With LAK, we obtain for the point defect Oᵢ× in copper(I) chromite (C2/m) (32-atom supercell) a computed widest DOS gap near the Fermi level EF of 0.778 eV and a computed energy separation between the highest filled and lowest empty states of 0.755 eV. As measured, undoped CuCrO2 (R-3m) has a band gap of 3.2 eV.
Calculations on dipotassium tetrachloroplatinate (P4/mmm) with DFT (PBEsol) yield a computed widest DOS gap near the Fermi level EF of 1.747 eV and a computed energy separation between the highest filled and lowest empty states of 1.747 eV.
Calculations on B₆PN₅ (P31m) with DFT (PBE) yield a computed widest DOS gap near the Fermi level EF of 3.595 eV and a computed energy separation between the highest filled and lowest empty states of 3.595 eV.
Calculations on PbZnS₂ (P6₃mc) with DFT-LDA yield a computed widest DOS gap near the Fermi level EF of 0.755 eV and a computed energy separation between the highest filled and lowest empty states of 0.755 eV.
With r2SCAN meta-GGA, we obtain for the point defect N(O) (4-fold site) in strontium gallium tantalate (I4/m) (1 of 18 replaced) a computed widest DOS gap near the Fermi level EF of 2.287 eV and a computed energy separation between the highest filled and lowest empty states of 0.605 eV.
Calculations on the point defect In(Li) in LiCaP (P31m) (1 of 9 replaced) with DFT (PBEsol) (remark: doubtful) yield a computed widest DOS gap near the Fermi level EF of 0.583 eV.
With HSE03, we obtain for the point defect C(N) (site 2 of 6) in Sc₂YInAl₂N₆ (P1) (16.7% C doping) a computed widest DOS gap near the Fermi level EF of 2.111 eV and a computed energy separation between the highest filled and lowest empty states of 0.000 eV.
Calculations on the point defect Vac(O)× (next to 2 Ti) in Ba₄Ti₂PtO₁₀ (Cmce) (34-atom supercell) with PBEsol0 (remark: doubtful: the moment doesn't fit the electron count, so bands are partly filled on this k-mesh) yield a computed widest DOS gap near the Fermi level EF of 2.249 eV, a computed energy separation between the highest filled and lowest empty states of 0.000 eV, a M_tot per cell of 1 Bohr magnetons and a largest on-site spin moment of 0.242 Bohr magnetons.